Calculated properties

[HSE06] BaSn3S4 (space group Pm): calculated band gap = 1.57 eV